Computed values

Stillinger-Weber (force field) gives CdZnSe2 (P-4m2) ((001) plane strained biaxially by +3%) a strain energy of 13.89 meV atom⁻¹ and an average in-plane normal stress (+ tensile, − compressive) of 2.857 GPa.

PET-OMat-S (machine-learned potential) gives Mg8S7Se (P3m1) (-0.5% uniaxial strain parallel to [0001]) a strain energy of 0.128 meV atom⁻¹ and a uniaxial stress (+ tensile, − compressive) of -0.339 GPa.

PET-MAD-S 1.6+D3(BJ) (machine-learned potential) predicts that cubic indium phosphide (F-43m) (-1% uniaxial strain parallel to [111]) has a strain energy of 0.757 meV atom⁻¹ and a uniaxial stress (+ tensile, − compressive) of -0.987 GPa.

PET-OMAD-S (machine-learned potential) predicts that HfTiGe2Si2 (F222) ((001) plane strained biaxially by +2.4%) has a strain energy of 13.21 meV atom⁻¹ and an average in-plane normal stress (+ tensile, − compressive) of 5.384 GPa.

PBE gives niobium dioxide (C2/m) (-4.5% uniaxial strain parallel to [001]) a strain energy of 15.14 meV atom⁻¹ and a uniaxial stress (+ tensile, − compressive) of -7.586 GPa.

LDA gives an atomically thin sheet of InGaSe2 (strained +2.25% along both in-plane axes) a strain energy of 7.761 meV atom⁻¹ and an average in-plane stress σ_2D (+ tensile, − compressive) of 1.732 N/m.

PBEsol predicts that MgZnO2 (C2/m) (-1% uniaxial strain along [001]) has a strain energy of 0.810 meV atom⁻¹ and a uniaxial stress (+ tensile, − compressive) of -2.530 GPa.

PET-OMat-S (machine-learned potential) predicts that Ni4GeSi3 (R3) ((0001) plane strained biaxially by -2.4%) has a strain energy of 7.811 meV atom⁻¹ and an average in-plane normal stress (+ tensile, − compressive) of -4.472 GPa.

PBEsol predicts that KAgAlF5 (Pmmm) (+2.25% shear strain between [001] and [100]) has a strain energy of 0.319 meV atom⁻¹ and a stress in shear of 0.303 GPa.

r²SCAN gives CsKGe2Br6 (Pm) (ε = -3% along [100], all other strain components zero) a strain energy of 2.610 meV atom⁻¹ and a uniaxial stress (+ tensile, − compressive) of -0.730 GPa.

Stillinger-Weber (force field) predicts that CdZn3S3Se (R3m) (-1.5% uniaxial strain along [0001], other dimensions held) has a strain energy of 2.145 meV atom⁻¹ and a uniaxial stress (+ tensile, − compressive) of -2.095 GPa.

MACE-MPA-0 (machine-learned potential) predicts that Hf2ZrTaO8 (Pmm2) ((001) plane strained biaxially by +0.5%) has a strain energy of 0.990 meV atom⁻¹ and an average in-plane normal stress (+ tensile, − compressive) of 2.809 GPa.

SevenNet-l3i5 (machine-learned potential) gives NiZnInSb (P3m1) ((0001) plane strained biaxially by +1%) a strain energy of 1.483 meV atom⁻¹ and an average in-plane normal stress (+ tensile, − compressive) of 1.178 GPa.

PBE predicts that PdAg2Cu3Sn2 (Pm) (-1.6% uniaxial strain parallel to [100]) (remark: doubtful) has a strain energy of 0.843 meV atom⁻¹.

PBEsol predicts that SnSi3 (Fmm2) (+1.5% biaxial strain in the (010) plane) has a strain energy of 4.161 meV atom⁻¹ and an average in-plane normal stress (+ tensile, − compressive) of 1.820 GPa.

PET-MAD-S 1.6 (machine-learned potential) predicts that baddeleyite-type titanium dioxide (P2_1/c) ((100) plane strained biaxially by +3%) (remark: doubtful) has a strain energy of -12.78 meV atom⁻¹ and an average in-plane normal stress (+ tensile, − compressive) of -1.012 GPa.

PBE+D3(BJ) gives Bi3SbSeTe5 (Pm) (-2.4% uniaxial strain along [100], other dimensions held) a strain energy of 4.640 meV atom⁻¹ and a uniaxial stress (+ tensile, − compressive) of -1.952 GPa.

PBE gives rocksalt magnesium oxide ((111) plane strained biaxially by +0.8%) a strain energy of 1.282 meV atom⁻¹ and an average in-plane normal stress (+ tensile, − compressive) of 2.949 GPa.

rev-vdW-DF2 predicts that WMoO6 (Amm2) (+3% biaxial strain in the (001) plane) has a strain energy of 29.61 meV atom⁻¹ and an average in-plane normal stress (+ tensile, − compressive) of 12.46 GPa.

PET-OMAD-S (machine-learned potential) predicts that W3Mo5 (C2) (+2.4% biaxial strain in the (001) plane, other dimensions held) has a strain energy of 32.02 meV atom⁻¹ and an average in-plane normal stress (+ tensile, − compressive) of 13.15 GPa.

AM05 predicts that ScAl2N3 (P3m1) (+2% biaxial strain in the (0001) plane, other dimensions held) has a strain energy of 11.91 meV atom⁻¹ and an average in-plane normal stress (+ tensile, − compressive) of 7.651 GPa.

rVV10 predicts that WMoSe2Te2 (P3m1) ((0001) plane strained biaxially by +1.5%) has a strain energy of 5.442 meV atom⁻¹ and an average in-plane normal stress (+ tensile, − compressive) of 2.371 GPa.

PET-OMat-S (machine-learned potential) predicts that Mn2PdZn (P4/mmm) ((001) plane strained biaxially by -0.5%) has a strain energy of 0.221 meV atom⁻¹ and an average in-plane normal stress (+ tensile, − compressive) of -0.476 GPa.

MACE-MPA-0+D3(BJ) (machine-learned potential) gives WMoS2Se2 (Pm) (+3% biaxial strain in the (001) plane) a strain energy of 25.20 meV atom⁻¹ and an average in-plane normal stress (+ tensile, − compressive) of 6.673 GPa.